Within an independent-particle absorption spectrum (r2SCAN+U), Ba2CuO3 [P42/mmc] is found to have a maximum theoretical power conversion efficiency (PCE) of a solar absorber layer 100 nm thick of 13.6 %.